Computed values

According to DFT (r2SCAN), InIr3B2 (P-62m) has a net moment of 0.00 μB per atom. According to DFT (r2SCAN), a (0001)-oriented Nb3ScB8 surface (P6/mmm) has a surface energy of 3.43 J/m². According to r2SCAN+rVV10, CuSc2O6Te (Pca2_1) has a volume of 12.3 Å³ per atom. At the HSE06 with spin-orbit coupling level, TlGeTe (R-3m) shows a band gap by HSE06 with spin-orbit coupling of 0.00 eV and an inversion energy by HSE06 (negative if inverted) of -0.90 eV.